Calculated properties

Q: What does r2SCAN meta-GGA give for the scandium hafnium carbide ScHfC2 (P4/nmm)?
A: The incompressibility is 199 GPa.

Q: What does a learned potential, which relaxed it where DFT didn't give for the lithium strontium indium nitride LiSrInN2 (P3m1)?
A: The equilibrium volume predicted by a machine-learned interatomic potential is 14.34 Å^3/atom, the MLIP formation energy of the MLIP-relaxed structure is -0.485 eV/atom and the MLIP E_hull (MLIP-relaxed structure) is -17 meV per atom.

Task: estimate the r²SCAN+U result for the lithium manganese gallium fluoride LiMnGaF6 (P42nm).
Answer: mass density 3.99 g/cm³ and signed distance to the hull of all other phases (positive above) 9 meV per atom

Q: What does r²SCAN+U give for the cesium copper oxide CsCuO2 (Cmcm)?
A: The theoretical smallest valence-to-conduction band separation at the same k-point is 1.64 eV.

Task: estimate the r2SCAN meta-GGA result for the barium cadmium zinc phosphide Ba4CdZnP4 (Cm).
Answer: electronic part of the relative permittivity at the r²SCAN level 8.91

Q: What does r2SCAN meta-GGA give for lithium niobite (LiNbO2) (R-3m)?
A: The theoretical smallest valence-to-conduction band separation at the same k-point is 1.90 eV.

Task: estimate the PBEsol+U+V result for the tungsten molybdenum oxide W2MoO6 (P42/mnm) (element: W).
Answer: mean linear-response U 4.29 eV, linear-response inter-site V averaged over the ligands 1.12 eV and d-orbital contribution to the valence band maximum from PBEsol+U+V 64 %

Q: What does r2SCAN meta-GGA give for intermetallic YCo3Ni2 (Cmmm)?
A: The theoretical electronic band gap is 0.00 eV.

Q: What does r²SCAN+rVV10 give for Tl2WO2F4 (C2)?
A: The mass density is 8.02 g/cm³, the signed distance to the hull of all other phases (positive above) is -58 meV per atom and the cohesive energy (E_coh) is 4.86 eV/atom.

Task: estimate the rev-vdW-DF2 result for BNI (Aem2).
Answer: magnetic moment per atom 0.00 μB/atom

Q: What does r²SCAN+rVV10 give for Li7N2Br (P-6m2)?
A: The theoretical electronic band gap is 1.96 eV.

Q: What does r²SCAN+U give for the sodium manganese chromium bromide NaMnCrBr6 (R3)?
A: The theoretical electronic band gap is 1.52 eV.

Q: What does r²SCANh give for PbGaIO6 (P312)?
A: The enthalpy of formation is -1.06 eV/atom.

Q: What does r²SCAN+D4 give for C5H8N2Cl2 (Cmcm)?
A: The mass density is 1.49 g/cm³ and the signed distance to the hull of all other phases (positive above) is 322 meV per atom.

Q: What does r²SCAN+U give for the copper chromium oxide Cu6CrO8 (Fm-3m)?
A: The theoretical electronic band gap is 0.15 eV.

Q: What does DFT (PBE) give for Mg5PbBi2 (P-3m1) (compare: mixture)?
A: The volume per atom (PBE) is 28.88 Å^3/atom and the formation energy ΔEf at the Perdew–Burke–Ernzerhof level is -0.138 eV/atom.